Simulation summary

gas-phase dissociative ionization e⁻ + SnH3(NMe2) → SnH3 + NMe2⁺ + 2 e⁻ | PBE0-D3(BJ)//ωB97X-D3(BJ) (remark: not checked against measurements; a ground state's spin is unsure; the ion is taken intact, though it has a lower isomer) | thermochemical threshold energy at 0 K 11.08 eV
cyclic CH₂CH₂CH₂CH₂CH adsorbed on the Rh(211) surface | optB88-vdW//rev-vdW-DF2 (remark: the same calculation in rev-vdW-DF2 missed its lab check) | formation energy (against CH4(g) and H2(g)) 2.97 eV
an O vacancy near the interface of HfO2/SiO2 on Si0.75Ge0.25(001) strained to Si, 1.2 Å into the amorphous SiO2 from interface 1, the upper (001) face of Si0.75Ge0.25 against SiO2, total charge 0, reaction: Si-Si + H2 → Si-H + H-Si | HISS (remark: one path at one site in one model; not checked against measurements) | forward barrier 2.12 eV | reverse barrier 3.73 eV | reaction energy (final less initial state) -1.61 eV
O₃ on pristine rutile-type SnO₂(110), 0.78 intact molecules per nm² | r2SCAN+rVV10 (remark: depends on the slab's thickness) | adsorption energy (negative if bound) -1.22 eV
gas-phase reaction GaH2(CF3) → GaH(CF3) + H | PBE0-D3(BJ) (remark: not checked against measurements) | bond dissociation enthalpy at 298 K 323.1 kJ/mol | reaction entropy at 298 K and 1 bar 115 J/(mol K)
step in which adsorbed CH₂C(CH)CH₂ and adsorbed O react to give adsorbed CH₂C(C)CH₂ and adsorbed OH on Ru(0001) | harmonic transition-state theory on RPBE//rev-vdW-DF2 | log10 of the forward rate constant in s⁻¹ (200 °C, per site at unit coverages) -1.3 | log10 of the forward rate constant in s⁻¹ (300 °C, per site at unit coverages) 1.3 | log10 of the forward rate constant in s⁻¹ (400 °C, per site at unit coverages) 3.1 | log10 of the backward rate constant in s⁻¹ (300 °C, per site at unit coverages) 4.3
LaPd2As2 (I4/mmm), r2SCAN structure | GGA-PBEsol | product ρλ of resistivity and mean free path (constant mean free path, along a) 21.9 ×10⁻¹⁶ Ω m² | product ρλ of resistivity and mean free path (constant mean free path, along c) 13.3 ×10⁻¹⁶ Ω m² | product ρλ of resistivity and mean free path (constant mean free path, from the conductivity's mean over directions) 18.1 ×10⁻¹⁶ Ω m²
cleavage of chlorine from surface-bound MoOCl₂, with MoOCl and Cl both staying adsorbed, on tetragonal MoSi₂(112) terminated by silicon | r2SCAN+rVV10//rev-vdW-DF2 (remark: this method puts whole depositions too far uphill) | reaction energy (each species adsorbed separately) -0.74 eV
loss of the CH₃CH(CH₂)CH₃ ligand from Al(CH₃CH(CH₂)CH₃)(CH₃)* to form Al(CH₃)* and CH₃CH(CH₂)CH₃* on the Al-terminated (110) surface of Al₃Ti | rev-vdW-DF2 (remark: this method puts whole depositions too far uphill) | reaction energy (each species adsorbed separately) 0.01 eV
Si(001)-2×1 with H background coverage around the reaction site and one As atom just beneath that site, reaction Cl* + H* → HCl(g) (recombinative desorption) at neighbouring atoms of two dimers in one row (Si-Cl and Si-H), in-plane supercell area 2.36 nm² | transition-state theory on rev-vdW-DF2//r2SCAN+rVV10 (remark: r2SCAN+rVV10 missed its lab check on barriers; the products lie above the transition state) | log10 of the rate constant of crossing the barrier in s⁻¹ (400 °C) -0.5 | log10 of the rate constant of crossing the barrier in s⁻¹ (600 °C) 2.7 | log10 of the rate constant of crossing the barrier in s⁻¹ (800 °C) 4.7 | log10 of the rate constant of crossing the barrier in s⁻¹ (1000 °C) 6.0
the gas-phase dissociation AsH(OMe) → AsH + OCH3 | CCSD(T)//ωB97X-D3(BJ) (remark: not checked against measurements) | bond dissociation energy at 0 K 2.79 eV
bare GaAs(110), C atom (bonded to 3 H and N; one of 2 alike) of intact adsorbed SiMe3(NMe2), coverage 0.74 per nm² | r2SCAN+rVV10 | shortest bond length C-H 1.09 Å | longest bond length C-H 1.10 Å | bond length C-N 1.48 Å | height above the adsorbate-free surface's top heavy atom 1.6 Å
Al(CH₃)ClF surface species on an Al₃Ta(110) slab with aluminum termination | r2SCAN+rVV10//rev-vdW-DF2 (remark: the same calculation in rev-vdW-DF2 missed its lab check) | adsorption energy (negative if bound) -2.26 eV | formation energy (against Al(s), CH4(g), HCl(g), HF(g) and H2(g)) -4.05 eV
O vacancy occupied by a single H atom in amorphous In-Ga-Zn-O (In:Ga:Zn = 1:2:1), E_F at the CBM, chemical potentials referenced to ½O₂ and ½H₂ | HISS (remark: a learned potential made the glass; not checked against measurements) | standard deviation over sites of the formation energy (charge +1) 0.35 eV
nitrogen vacancy (V_N) in the vicinity of the Si₃N₄/Si(001) interface, 2.3 Å inside amorphous Si₃N₄ from interface 2, site with 3 bonds to Si, E_F set at E_V of Si, exchange with N₂ molecules | HSE (remark: one site in one model; includes a wider rearrangement of the stack; not checked against measurements) | formation energy (charge +1) 2.80 eV
bare a-InGaZnO₄, C atom (bonded to 2 H and 2 C; one of 2 alike) of intact adsorbed Ru(EtCp)2, surface coverage 0.86 nm⁻² | HSE06 ΔSCF on r2SCAN+rVV10 geometries (remark: its lab check passed, but had no case like this; one small patch, and a learned potential made the glass; a bond of the surface opens) | core-level C 1s binding energy (from the vacuum level of the adsorbate-free surface, calibrated to one measured line) 291.67 eV
α-Al₂O₃ (R3̄c), Ru at the Al position, total spin moment of 2 μB in the +1 charge state and 1 μB in the 0 charge state | HISS (remark: such barriers missed their lab check, and real ones can be far lower) | Marcus capture barrier (hole capture at charge 0) 0.95 eV
Co at the Rh(111)/TiN(111) coincidence interface with Ti-terminated TiN, solute coverage 1 atom per 1.00 nm², 16:13 coincidence cell, 13.9° rotation, TiN strained -0.4% and -0.4% | r²SCAN (remark: this method missed its lab check; an idealized interface, with no sites tried inside the TiN; the conductor would break within itself first) | Rice-Wang change in the work of separation per solute atom (negative if embrittling) (solute on the TiN fracture surface) 0.55 eV | change in the work of separation per area (solute on the TiN fracture surface) 0.09 J/m²
amorphous In-Ga-Zn oxide (In:Ga:Zn = 1:4:1), H atom (neighbours Ga at 1.56 Å (which has 3 O); nearest O at 2.76 and 2.77 Å) at an O vacancy holding two H (charge +2; as one H on metal and a hydroxyl; the missing O was bonded to 3 Ga; nearest metals Ga at 1.8 Å, Ga at 2.4 Å, Ga at 2.8 Å, Ga at 2.9 Å and Ga at 3.1 Å) | LAK on r2SCAN geometries (remark: such values missed their lab check, which had only other elements; a learned potential made the glass) | quadrupole coupling C_Q of ²H 0.079 MHz | field-gradient asymmetry η 0.06
GaF₃(011̄2), fivefold site, reaction Ga* + 3 F* + 3 CH4(g) → Ga vacancy + Ga(CH3)3(g) + 3 HF(g) at a top Ga atom (originally bonded to 5 F), 2.01 nm² slab cell | rev-vdW-DF2//r2SCAN+rVV10 (remark: r2SCAN+rVV10 missed its lab check on which materials etch) | overall reaction energy per atom removed 6.57 eV
gas-phase reaction e + CFClBrI → CClBrI + F⁺ + 2e | r2SCAN-D4//ωB97X-D3(BJ) | thermochemical threshold energy at 0 K 21.79 eV
LiAl₃ (Pm3̄m), antisite mixing between the sublattices, long-range atomic order 0.00, ordered limit 1, random limit 0 | LDA on PBEsol geometries | density of states at the Fermi level 0.36 states/(eV atom) | energy above the perfect crystal 0.043 eV/atom
gas-phase silylation reaction WOCl₄ + SiH₄ → WO(SiH₃)Cl₃ + HCl | PBE0-D3(BJ)//ωB97X-D3(BJ) (ωB97X-V for some structures) (remark: not checked against measurements) | activation enthalpy at 298 K (from separated reactants, singlet path) 114.8 kJ/mol
w-InN, P at the In position, q = +2, w/o free-carrier scattering, directional avg. | HSE06 (partly with r2SCAN force constants) + T-matrix and Boltzmann transport (remark: the same calculation in r2SCAN missed its lab check on dopants that give free carriers; the defect's scattering is probably a little low) | threshold defect concentration (lowering the lattice thermal conductivity at 300 K by 10%) 3.9e+18 cm⁻³ | threshold defect concentration (lowering the lattice thermal conductivity at 300 K by 50%) 7.5e+19 cm⁻³
ZrHfO₄ (Pc), interstitial C (Cᵢ) diffusion, an ordered alloy, path: the lowest for long-range travel along one line, charge -2 | HSE (remark: a rival form or path lies close; not checked against measurements) | migration volume (positive if pressure raises the barrier) -2.5 Å³ | slope of the migration barrier with tensile biaxial strain in the (001) plane -24 meV/% | slope of the migration barrier with tensile strain under uniaxial stress along [100] -18 meV/%
CuAu-I ordered InGaAs2 (P-4m2), Pt on Ga's site, net spin 0 μB at charge +1 and 1 μB at charge 0 | DD-r2SCAN (remark: the spin is unsure; such values missed their lab check) | relaxation energy (charge +1, from the geometry of charge 0) 0.07 eV | Huang Rhys factor (charge +1, from the geometry of charge 0) 4.5 | effective phonon energy (charge +1, along the +1/0 configuration coordinate) 12 meV | relaxation energy (charge 0, from the geometry of charge +1) 0.07 eV | Huang Rhys factor (charge 0, from the geometry of charge +1) 4.9 | effective phonon energy (charge 0, along the +1/0 configuration coordinate) 13 meV
SiO2 (P3121), α-quartz structure, in compression along [0001], other stresses relaxed | r²SCAN (remark: past the first instability in r2SCAN) | transverse strain (along [2-1-10], at 14% compressive strain) 5.3 % | transverse strain (along [2-1-10], at 16% compressive strain) 6.7 % | transverse strain (along [2-1-10], at 18% compressive strain) 8.2 % | transverse strain (along [2-1-10], at 19% compressive strain) 9.0 % | transverse strain (along [2-1-10], at 20% compressive strain) 9.8 % | transverse strain (along [2-1-10], at 22% compressive strain) 11.2 %
the gas-phase dissociative ionization e⁻ + SnHEt2 → SnEt2⁺ + H + 2 e⁻ | B2GP-PLYP-D3(BJ)//ωB97X-D3(BJ) (remark: not checked against measurements) | thermochemical threshold energy at 0 K 9.23 eV
β-Si₃N₄, interstitial Au atom, charge -1, atom: N with 3 Si at 1.72 to 1.77 Å, 4.4 Å from the defect | r2SCAN ΔSCF (remark: such values missed their lab check) | core-level N 1s binding-energy shift (relative to the same site in the perfect crystal) -0.57 eV | core-level N 1s binding-energy shift (relative to the mean over N's sites in the perfect crystal) -0.88 eV | initial-state part of the N 1s shift (relative to the same site in the perfect crystal) -0.53 eV | final-state (screening) part of the N 1s shift (relative to the same site in the perfect crystal) -0.04 eV
the transition state in the aqueous cleavage of the Si-C bond of Si(CH3)3-CH3 (a cluster model of a low-k organosilicate) by F⁻, 3 further explicit waters, etchant at 1 mol/L, direct path with no adduct; at this point: Si-F forms, Si-C breaks and 2 H transfers | B3LYP-D4/C-PCM | Si-C distance (bond to the leaving group) 2.663 Å | magnitude of the imaginary frequency 544 cm-1 | Si-F distance (forming bond) 1.760 Å | angle between the forming bond and the bond to the leaving group 179 degrees
Gd,Ce-codoped polar orthorhombic (Pca2_1) Hf₀.₅Zr₀.₅O₂ with Gd on 12.5% and Ce on 6.25% of the cation sites and compensating vacancies on 3.12% of the O sites, at zero stress, single quasirandom Hf₁₃Zr₁₃Gd₄Ce₂O₆₂ supercell without domain walls, tensor axes: 1 long axis, 3 along P (P = 0 in fluorite) | r2SCAN+rVV10 (remark: not checked against measurements; the polar phase is strongly distorted; a more distorted form of the stress-free polar phase is lower) | elastic constant C44 70 GPa | elastic constant C55 56 GPa | elastic constant C66 72 GPa
the Σ17 (223)[1-10] symmetric tilt grain boundary in bcc Nb | r²SCAN | shortest Nb-Nb distance 2.51 Å